DFT results

When Mo2 Se8 Ta1 W1 (space group P-6m2, No. 187) (under biaxial strain of +3% in the (0001) plane, other dimensions fixed) is calculated with r2SCAN+rVV10, the density of states within about 0.4 eV of the Fermi level is 0.198 states/eV per atom, the energy relative to the unstrained cell is 25.22 meV/atom and the mean in-plane stress, positive in tension is 6.170 GPa. When Ge1 La3 S2 (space group C2/m, No. 12) (Immm ordering) is calculated with HSE06 hybrid DFT, the density of states within about 0.4 eV of the Fermi level is 0.271 states/eV per atom. We ran WC on Pb3 Si13 (space group R3m, No. 160) (at 4 GPa) and found that its density of states within about 0.4 eV of the Fermi level is 0.161 states/eV per atom. When Ga2 Pd4 Sc1 Zn1 (space group I-4m2, No. 119) is calculated with DFT (PBEsol), the density of states within about 0.4 eV of the Fermi level is 0.350 states/eV per atom and the energy relative to the P4/mmm order with 100% unlike pairs is -10.48 meV/atom.